With DFT (r2SCAN), we obtain for t-phase ZrO2 (space group P42/nmc) (film constrained in plane to the (111) net of the polar phase, biaxially strained by -2%, in its own energetically favored orientation) (remark: not checked against measurements) a pseudocubic lattice parameter, shortest axis of 5.079 angstrom, an intermediate pseudocubic lattice parameter of 5.082 angstrom and a largest pseudocubic lattice parameter of 5.251 angstrom. Calculations on a single Ir adatom on clean α-Al2O3(0001) with transition-state theory on HSE06//r2SCAN+rVV10 with r2SCAN+rVV10's prefactor (remark: the same calculation in r2SCAN+rVV10 missed its lab check on barriers; assumes that the spin changes freely along the path) yield a single-path hopping rate in the most favourable direction at 25 °C of 3.1e+06 s⁻¹, a single-path hopping rate in the most favourable direction at 100 °C of 5.5e+07 s⁻¹, a single-path hopping rate in the most favourable direction at 250 °C of 1.4e+09 s⁻¹ and a single-path hopping rate in the most favourable direction at 400 °C of 8.8e+09 s⁻¹. Calculations on a free-standing (001) slab of polar orthorhombic (Pca21) HfO2 with 6 cation layers (polar axis c, 1×2 cell, with 2 × (OH⁻ added on the positive face and H⁺ added on the negative face), doped with 1 La for Hf and 1 F for O per 52 Å² cell, dopants in the outermost cation layer at the polarization's negative face) with r2SCAN on r2SCAN+rVV10 geometries (remark: not checked against measurements) yield a solution energy (taking up hexagonal La2O3 and HF and giving off monoclinic HfO2 and H2O) of -2.889 eV per La. With HSE06 on r2SCAN+rVV10 geometries, we obtain for wurtzite AlN with Sc on 25% of the cation sites ((0001) film at -3% biaxial strain, one quasi-random Al36Sc12N48 cell) (remark: this method missed its lab check) a theoretical bandgap energy (counting any defect levels) of 4.96 eV.